- RhAg2CuAl4 intermetallic (P3m1): PBEsol electronic density of states near the Fermi level (within about 0.2 eV) 0.245 states/eV per atom
- L21 MnCo2Si, ε_biax = +1.5% in the (110) plane: v2-sregTM electronic density of states near the Fermi level (within about 0.2 eV) 0.319 states/eV per atom, average Fermi velocity 4.934 10⁵ m/s, spin polarisation near the Fermi level 99.95 %, highest spin magnetic moment among all atomic sites 2.991 μ_B [experiment: unstrained MnCo2Si (Heusler, Fm-3m): ordered moment 3.57 μB (for Mn)]
- Au5Sn (R32): PBEsol electronic density of states near the Fermi level (within about 0.2 eV) 0.272 states/eV per atom
- MgCu2Ga intermetallic (P4/mmm): HSE06 electronic density of states near the Fermi level (within about 0.2 eV) 0.233 states/eV per atom, average Fermi velocity 11.82 10⁵ m/s